Simulation summary

We ran PBE0-D3(BJ)//ωB97X-D3(BJ) on the gas-phase dissociative ionization e⁻ + SiMe3(NEtMe) → SiMe2(NEtMe) + CH3⁺ + 2 e⁻ (remark: not checked against measurements) and found that its thermochemical threshold at 0 K is 13.69 eV.
We ran PBE0-D3(BJ)/SMD//B3LYP-D4 on the aqueous cleavage of the Ga-O bond of Ga(OH)2(H2O)-OGa(OH)2(H2O) (a cluster model of Ga2O3) by H2O2 (keeping its O-O bond) (3 further explicit waters, etchant at 1 mol/L, a path on which the metal first binds the new group) (remark: this method missed its lab check; in ωB97M-V/SMD it lies below a neighboring minimum, so is no barrier from that side; includes the metal's uptake of water; the metal may hold too few waters; forms with a further bridge, which can be much lower, were left out) and found that its Gibbs energy of activation Δ‡G for TS1 measured from the isolated reactants (formation of the Ga-O bond, 25 °C) is 15.4 kJ/mol and its Gibbs free energy of TS2 (2 H transfers) relative to the separated reactants at 25 °C is 5.3 kJ/mol.
When a surface Al atom (bonded to 3 O, and to Cl of the adsorbate; 0.3 Å above the adsorbate-free surface's top heavy atom) beside intact adsorbed SiHCl3 on Al2O3(0001) (α phase, clean surface) (coverage 0.73 per nm²) is calculated with HSE06 ΔSCF on r2SCAN+rVV10 geometries (remark: its lab check passed, but had no case like this; its calibration, in a metal, may not carry over; at best metastable, as a reacted form is lower; a bond of the surface opens), the Al 2p3/2 BE (vs. E_vac of the adsorbate-free surface, one-point calibration to experiment) is 78.47 eV.
When an In-vacancy complex (In(Si)–Va(Si)) in Si-I (charge -2, spin 1/2, about C2h symmetry, nucleus: Si with 3 Si at 2.34 to 2.39 Å and 1 In at 2.83 Å, with the most spin, mean of 4 alike) is calculated with HSE06 (remark: the isotropic part lacks core polarization), the A_iso(²⁹Si) is -171 MHz and the anisotropic HF interaction constant b for ²⁹Si (defined by A∥ = a + 2b) is -17.7 MHz.
When the aqueous cleavage of the Si-F bond of Si(OSiH3)3-F (a cluster model of fluorinated SiO2) by water (helped by F⁻) (3 further explicit waters, etchant at 1 mol/L, associative path) is calculated with ωB97M-V/SMD//B3LYP-D4 (remark: this method missed its lab check), the Gibbs energy change ΔG for forming the prereaction complex from the separated reactants at 25 °C is 17.6 kJ/mol, the Gibbs energy of activation Δ‡G for TS1 measured from the isolated reactants (formation of the Si-O bond, 25 °C) is 48.5 kJ/mol, the Gibbs free energy at 25 °C of adduct intermediate Int1 referenced to the infinitely separated reactants is 34.1 kJ/mol, the Gibbs free energy of TS2 (2 H transfers) relative to the separated reactants at 25 °C is 48.0 kJ/mol, the relative free energy at 25 °C of the adduct formed as the second intermediate, with the sum of the isolated reactants set to zero is 36.5 kJ/mol and the ΔG(separated reactants → Si-F cleavage TS3) at 25 °C is 52.0 kJ/mol.
When the Σ99 (557)[1-10] symmetric tilt grain boundary in rock-salt MgO is calculated with PBEsol (remark: not checked against measurements), the interfacial energy of the grain boundary is 2.230 J m⁻².
We ran r2SCAN ΔSCF on r2SCAN+rVV10 geometries on an O atom (in H2HfO2; bonded to H and Hf; one of 2 alike) of the adsorbed product of the step O-H* + O-Hf(OH)3* → (O)2Hf(OH)2* + H2O (earlier: HfCl4 binds at O-H and loses Cl as HCl, then H2O replaces the grafted group's Cl with OH, releasing HCl (three times)) on a-SiO2 with OH coverage of 4.1 nm⁻² (coverage 0.69 per nm²) (remark: its lab check passed, but had no case like this; one small patch, and a learned potential made the glass; the surface is metastable, as it has a lower form; the product may have lower forms) and found that its O 1s BE (vs. E_vac of the adsorbate-free surface, one-point calibration to experiment) is 537.96 eV, its O 1s CLS relative to the substrate component is -0.25 eV, its O 1s XPS shift due to initial-state effects, measured from the substrate's own peak is -0.40 eV and its O 1s core-level shift from the substrate line (final-state part only) is 0.15 eV.
We ran r2SCAN+rVV10 on the reaction N-H* + Hf(NMe2)4 → N-Hf(NMe2)3* + HNMe2 (first ligand exchange) on GaN(10-10), with one NH2 on each top Ga and one H on each top N (0.99 nm² cell) (remark: this method missed its lab check on barriers) and found that its energy barrier measured from the adsorbed state is 0.64 eV, its apparent barrier referenced to separated reactants is -0.56 eV, its reverse barrier height with respect to the products in their adsorbed state is 0.55 eV and its overall barrier height, largest energy difference between any state and a later, higher one, counting desorption is 0.64 eV.